Simulation summary

1. Ge–O bond cleavage in Ge(OH)3-OSiH3, a cluster model of oxidized SiGe, via acidic hydrolysis with H3O⁺ in aqueous solution, 4 added explicit waters, c(etchant) = 1 mol/L, along the associative path: ωB97M-V/C-PCM//B3LYP-D4 (remark: this method missed its lab check; probably too high, as the hydronium must stay beside the bond) product-complex free energy at 25 °C, referenced to the free reactants 41.9 kJ mol⁻¹
2. diamond cubic Si (space group Fd-3m), Al on Si's site next to Al on Si's site, net spin 1 μB at charge -1 and 0 μB at charge -2: HISS (remark: the pair isn't bound at some charges) configuration-coordinate difference ΔQ between the q = -1 and q = -2 equilibrium geometries 1.31 amu^½ Å, maximum displacement of any atom between the q = -1 and q = -2 geometries 0.10 Å
3. bilayer of WSiGeN4 (N-Si-N-W-N-Ge-N from the bottom) on MoSi2N4 midway between AbBcBbA BcCaCcB and AbBcBbA CaAbAaC stacking, stacking order: bottom → top, anions: uppercase, in-plane lattices: strained to match: r2SCAN+rVV10 (remark: not checked against measurements) total energy relative to AbBcBbA BcCaCcB stacking 13.42 meV per unit cell, vdW gap d_vdW (atomic plane to atomic plane) 3.071 Å, electrostatic potential jump from the vacuum below to the vacuum above -556.8 mV
4. non-crystalline In–Ga–Zn oxide with [In]:[Ga]:[Zn] = 2:3:1, Ga atom (bonded to 4 O; 3.85 Å from the defect) at an O vacancy with one H 2.5 Å away (charge -1; as H on metal; the missing O was bonded to 2 Ga and 1 Zn; the metals nearest to the vacant site are Ga at 1.4 Å, Zn at 1.6 Å, Ga at 2.9 Å, Ga at 3.4 Å and Zn at 3.4 Å): HSE06 on r2SCAN geometries (remark: such values missed their lab check; a learned potential made the glass; metals trap two of the electrons, and in HSE06 such forms are almost never as stable as charge +1) C_Q (e²qQ/h) of ⁷¹Ga 19.5 MHz
5. oxygen-vacancy–nitrogen complex near the interface of an amorphous HfO2 film on amorphous InGa3Zn2O8, 1.0 Å into the a-HfO2 from interface 1: hybrid DFT (HSE06) (remark: one site in one model; a metastable level; the defect moves or rebonds away from this site; includes a wider rearrangement of the stack; this method missed its lab check) thermodynamic transition level ε(+4/+3) relative to the valence band maximum of amorphous InGa3Zn2O8 2.76 eV, thermodynamic transition level ε(+3/+2) relative to the valence band maximum of amorphous InGa3Zn2O8 2.78 eV, thermodynamic transition level ε(+2/+1) relative to the valence band maximum of amorphous InGa3Zn2O8 2.41 eV
6. EtCp elimination from Al(N(CH3)2)2(EtCp)* to Al(N(CH3)2)2* + EtCp* on the Al-terminated NiAl(100) slab: harmonic transition-state theory on rev-vdW-DF2 (remark: this method missed its lab check on barriers; an adsorbate's ring lies on the surface, and has nearly left its metal; the barrier may be far too high, as the path may not begin at the reactant's lowest pose; an earlier saddle may be higher; no saddle was found on the path) log10(kf/s⁻¹) at 200 °C 10.5, log10(kf/s⁻¹) at 300 °C 11.6, log10(kf/s⁻¹) at 400 °C 12.4
7. diamond (C), Os on a lattice site, charge -1, spin 1/2, about C3v symmetry, nucleus: C with 4 C at 1.50 to 1.56 Å and 1 Os at 2.49 Å, 2.49 Å from the atom with the most spin, mean of 3 alike: hybrid DFT (HSE06) smallest-magnitude principal value of the ¹³C hyperfine tensor -9.47 MHz, ¹³C hyperfine tensor eigenvalue with the second-largest absolute value -10.5 MHz, ¹³C hyperfine principal value Azz (largest in magnitude) -12.1 MHz, core spin-polarisation contribution to the ¹³C Fermi contact term 1.07 MHz
8. near-interface B–H complex (B on the Si site) in HfO2/Si(001), 0.0 Å from the upper (001) face of Si, interface 1, into amorphous HfO2: DFT (r2SCAN) (remark: one site in one model; includes a wider rearrangement of the stack; the passivant doesn't stay bonded at the defect; not checked against measurements) hydrogen binding energy referenced to the free atom for a Fermi level at the silicon valence band edge (positive when bound) 3.15 eV
9. solid Ni(C11H25NPS)2 (C11H25NPS has SMILES CC(C)N=P([S-])(C(C)(C)C)C(C)(C)C), P21/c molecular crystal with 4 formula units in the primitive unit cell: rev-vdW-DF2 (remark: this method missed its lab check on differences between like compounds; this functional's sublimation energies depend on the pseudopotentials) ΔE_sub (static, no vibrations) 152.7 kJ mol⁻¹, ΔH_sub(298 K) estimated as ΔE_static − 2RT 147.8 kJ mol⁻¹, rigid-molecule static sublimation energy (in-crystal molecular geometry) 159.3 kJ mol⁻¹, intramolecular energy change on going from the crystal conformation to the relaxed gas-phase conformation -6.5 kJ mol⁻¹
10. the intermediate in the aqueous cleavage of the Si-Si bond of SiHF-Si on an edge of a ten-atom cage cut from silicon and capped with H, as on a (100) face (a cluster model of silicon) by acid hydrolysis with H3O⁺, 3 further explicit waters, etchant at 1 mol/L, associative path; at this point: adduct: B3LYP-D4/C-PCM internuclear distance of the scissile Si–Si bond to the leaving group 2.476 Å, Si-O bond length (entering group) 1.745 Å, ∠(new ligand–central atom–leaving group) 92 °
11. ceria (CeO2) (space group Fm-3m), Sc on Ce's site, net spin 2 μB at charge +1 and 1 μB at charge 0: r2SCAN + one-dimensional multiphonon theory with HSE06 coupling (remark: the same atoms are lower as another defect; the carrier changes its orbital on the way; from an extrapolated curve; other routes probably dominate; such values missed their lab check badly, and real capture can be far faster) σn (direct multiphonon, 300 K, q = +1) 5.3e-19 cm²
12. (111)-oriented copper with 4.6 × 10¹⁴ iodine atoms/cm² added to its bare surface, recoil ejection of I from the surface, 3.092 eV I recoil perpendicular to and away from the surface, outermost site, 3 I–Cu surface bonds, cell area 0.66 nm², 0 K, one run: r2SCAN molecular dynamics magnetization integrated over the atomic spheres of the I at 24.76 fs 0.00 μB, magnetization integrated over the atomic spheres of the I at 53.92 fs 0.00 μB, magnetization integrated over the atomic spheres of the I at 88.66 fs 0.00 μB, magnetization integrated over the atomic spheres of the I at 124.53 fs 0.00 μB, magnetization integrated over the atomic spheres of the I at 178.34 fs 0.00 μB, magnetization integrated over the atomic spheres of the I at 250.08 fs 0.00 μB
13. hydroxylated m-ZrO2(-111) slab with 4.5 bridge-bonded OH per nm² of surface, O atom (bonded to 2 H, and to Zr of the surface; donating an H bond to O) of intact adsorbed H2O, θ = 0.75 nm⁻²: HSE06 ΔSCF on r2SCAN+rVV10 geometries (remark: its lab check passed, but had no case like this; a bond of the surface opens) O 1s core ionization energy (relative to the vacuum level of the surface with no adsorbate, calibrated using one experimental peak) 537.60 eV, XPS chemical shift of O 1s from the substrate component 2.97 eV
14. non-crystalline Nb2O5, reaction Nb-O + H2S → Nb-SH + H-O of one molecule with one Nb-O bond, for one 3.39 Å Nb–O bond chosen for its low-energy transition state, attacked Nb coordinated by 5 O, leaving O by 2 Nb, Nb–O–Nb angles 113° and 134° to that bond: r2SCAN+rVV10 (remark: a learned potential made the glass; other bonds change too; rough, as the saddle's unstable mode wasn't resolved; the attacked bond doesn't fully break; a higher saddle may lie on the way; counted from a lower form of the glass) transition-state ΔZPE with respect to the free molecule and the bare glass 0.04 eV
15. a shorted capacitor of polar (Pca21) Hf0.5Zr0.5O2 (001) on Ti-ended TiN(111) and under Au(111), 8 cation planes thick, ordered alloy, rock-salt TiN and fcc Au strained to fit the film, abrupt single-domain model, polarization counted from cubic fluorite, polarized away from the top interface, at the interface that the polarization points away from: r2SCAN+rVV10 (remark: not checked against measurements; the film became distorted at an interface; the film reconstructed here) areal density of Hf(film)–Au(electrode) contacts 3.8 per nm², minimum distance between Hf in the film and Au in the electrode 3.56 Å, mean contact distance d(Hf_film–Au_electrode) 3.64 Å
16. W at the Ir(111)/TiN(111) coincidence interface with N-terminated TiN, areal solute density 1/1.02 nm⁻², commensurate 16:13 surface cells, θ = 13.9°, ε(TiN) = 0.8%, 0.8%: RPBE (remark: the same calculation in r2SCAN missed its lab check; an idealized interface, with no sites tried inside the TiN) Rice-Wang change in work of separation per solute atom, solute on the Ir fracture surface (negative if embrittling) -0.24 eV
17. (101) surface of α-cristobalite SiO2 with 4.9 Q³ silanols/nm², band of the torsion of OH2 bonded to La (mixed with the rock of OH2 bonded to La; one mode per cell) at the reacting site after the step La-O-H* + Hf(NMe2)4 → La-O-Hf(NMe2)3* + HNMe2 (earlier: LaCp3 binds at O-H and loses Cp as CpH, then H2O replaces the grafted group's Cp with OH, releasing CpH (twice)), cell area 1.6 nm²: r2SCAN+rVV10 (remark: other bonds also changed, which the equation doesn't show; the product may have lower forms) weight of the assigned motion in the band 45 %
18. amorphous InGaZnO4, In atom (bonded to 6 O; 2.89 Å from the defect) at an O vacancy holding one H (charge -1; as H on metal; the missing O was bonded to 2 Ga and 1 Zn; nearest metals Ga at 1.5 Å, Ga at 1.5 Å, Zn at 2.0 Å, Zn at 3.8 Å and In at 3.8 Å): HSE06 on r2SCAN geometries (remark: such values missed their lab check, which had only other elements; a learned potential made the glass; metals trap two of the electrons, and in HSE06 such forms are almost never as stable as charge +1) quadrupole coupling constant C_Q of ¹¹⁵In 161 MHz
19. tungsten-doped anatase TiO2 (I41/amd), 3.12% Ti-site substitution, 9.1×10²⁰ cm⁻³, periodic neutral impurities, r2SCAN lattice of the undoped host, spin-orbit coupling neglected: LAK on r2SCAN geometries (remark: not checked against measurements) number of free electrons donated by each dopant atom 2
20. amorphous HfF4, ligand transfer F* + CCl4 → Cl* + CFCl3, which hands Cl to a top Hf atom (originally bonded to 6 F), 1.39 nm² cell: rev-vdW-DF2//r2SCAN+rVV10 (remark: r2SCAN+rVV10 missed its lab check on barriers; one site of one small amorphous model; the saddle may be that of another motion) E(TS) − E(adsorbed state) 0.54 eV, transition-state energy vs. reactants at infinite separation 0.20 eV, backward barrier from the adsorbed product state 0.20 eV, overall barrier including desorption (largest rise from any state to a later one) 0.54 eV
21. dissociation of adsorbed CH3CH(CH3)OH into CH3CH(CH3)O* and H* on Ru(0001) bearing 1.3 1,5-cyclooctadiene per nm², 1.59 nm² cell, cod: 1,5-cyclooctadiene: RPBE//rev-vdW-DF2 (remark: any barrier to entering the layer is left out) apparent activation barrier, referenced to the gas-phase reactant 0.87 eV
22. tetragonal GeO2, vacancy–Si defect pair (V_O–Si_Ge), charge +1, spin 1/2, about C2v symmetry, nucleus: Ge with 6 O at 1.88 to 1.93 Å, 3.41 Å from the atom with the most spin: DD-PBE0 on HSE06 geometries (remark: this charge is never the stable one; the isotropic part lacks core polarization) ⁷³Ge Fermi contact hyperfine interaction -39.1 MHz, ⁷³Ge axial hyperfine parameter b (defined by A∥ = a + 2b) -1.49 MHz
23. beta-Ga2O3, Zn–Zn defect pair (Zn_Ga–Zn_Ga), charge -1, spin 1/2, on the Ga site with 4 O at a mean 1.84 Å and the Ga site with 4 O at a mean 1.84 Å, about Cs symmetry, nucleus: Ga with 4 O at 1.83 to 1.86 Å, 3.28 Å from the atom with the most spin, mean of 2 alike: DD-PBE0 on HSE06 geometries ⁶⁹Ga quadrupolar coupling constant CQ 14.8 MHz, N↑ − N↓ in the atom's Voronoi cell -0.002 electrons
24. Al2Y (space group Fd-3m), interstitial N next to a vacancy of Al: RPBE (remark: not checked against measurements) ΔEf relative to the most stable N site (Al-rich limit set by E_f = 0 for a native defect) 2.02 eV, ΔEf relative to the most stable N site (Y-rich limit set by E_f = 0 for a native defect) 0.86 eV, formation energy above that of the most favorable N site, for chemical potentials at the middle of their allowed range 1.44 eV